First-principles data

RPBE gives the Si vacancy on the Si-terminated (011) surface of MnP-type IrSi (ideal surface with the energetically preferred termination) (remark: the same calculation in r2SCAN missed its lab check on pure metals' adatoms; the perfect crystal would probably distort at 0 K; the crystal distorts easily, so it may depend on the cell; may not be converged with the cell's size) a diffusion activation energy Q = E_f + E_m across [100], stoichiometric crystal at 300 °C of 2.37 eV.